| Compound | Symmetry | Functional | Incompressibility [GPa] |
|---|---|---|---|
| Ba₃Bi₂Se₆ | C2/m | r2SCAN+rVV10 | 44 |
| Sc₄Ga₂O | I4/mmm | DFT-r2SCAN | 94 |
| Sc16PtCu32Ga15 | Im-3m | DFT-r2SCAN | 121 |
| Ti₄CuN₂ | Cmcm | r2SCAN+rVV10 | 209 |
| Hf₂Ta₃Si₄ | P4₁2₁2 | DFT-r2SCAN | 195 |
| LaPdCu | P-62m | DFT-r2SCAN | 81 |
| BaGa2O4 | P63 | DFT-r2SCAN | 80 |
| LuIrGe | Pnma | DFT-r2SCAN | 157 |